First-principles data

formula  space group  case  method  remark  result
cubic perovskite rubidium trifluorocadmate  -  -  DFT-LDA  -  median energy of the optical transitions 12.74 eV
monoclinic C2H4Sb4  Cc, no. 9  -  revM06  -  calculated smallest direct gap 3.267 eV
rhombohedral technetium(VI) fluoride  R-3, no. 148  -  r2SCAN+D3(BJ)  -  volume 13.4 Å³/atom
Pb2CGe  R3m  -1.5% uniaxial strain along [0001]  WC  -  density of states within about 0.2 eV of the Fermi level 0.224 states/eV per atom; mean Fermi velocity 5.485 10⁵ m/s
hexagonal lithium rubidium molybdate  P63, no. 173  -  DFT (PBEsol)  without LO-TO splitting  highest zone-center phonon 923 cm-1
ZrGeO4  Cmmm  -  SevenNet-0+D3(BJ) (machine-learned potential)  -  shear modulus (Hill average) 98.04 GPa; Young's modulus (Hill average) 253.6 GPa; Poisson's ratio (Hill average) 0.294; longitudinal speed of sound in a polycrystal 7.761 km/s; transverse speed of sound in a polycrystal 4.196 km/s; elastic Debye temperature 620.8 K
orthorhombic B2 Ge1 Mn2  Cmmm, no. 65  -  DFT (PBEsol)  -  density of states within about 0.2 eV of the Fermi level 0.628 states/eV per atom; spin polarisation near the Fermi level 31.47 %; largest spin moment on one atom 0.670 μB
orthorhombic Ag1 Co4 Fe1  Pmm2, no. 25  -  HSE06 hybrid DFT  -  calculated band gap 0.00 eV
TlFeSi3O8  P-1  -  PBE+U  -  volume 15.7 Å³/atom
Pb3Cd2Se5  R-3m  -  r2SCAN meta-GGA  -  volume 26.7 Å³/atom
tetragonal Al5 Cu1 Ti4  P4/mmm, no. 123  +1.5% shear deformation between [001] and [110]  DFT (PBEsol)  -  density of states within about 0.2 eV of the Fermi level 0.742 states/eV per atom; energy relative to the unstrained cell 1.262 meV/atom; shear stress 1.774 GPa
rhombohedral Cu1 Pd3 Sb6 Sn2  R-3, no. 148  -  r2SCAN meta-GGA  -  density 8.088 g/cm³; mean distance to the nearest neighbour 2.689 Å; lattice constant a 9.242 Å; lattice constant c 11.25 Å; mean distance from the Cu site to its 6 nearest neighbours 2.685 Å
orthorhombic Lu2 Pd3 Pt3  Pmmm, no. 47  -  SevenNet-l3i5 (machine-learned potential)  -  formation energy -1.02 eV/atom
LiBi  R-3m  -  SevenNet-l3i5 (machine-learned potential)  -  formation energy -0.36 eV/atom
V3W5  Im-3m  +1.2% uniaxial strain along [111]  r2SCAN meta-GGA  -  volume 14.9 Å³/atom
orthorhombic Co1 Hf3  Cmcm, no. 63  -  DFT (PBEsol)  -  density of states within about 0.2 eV of the Fermi level 1.216 states/eV per atom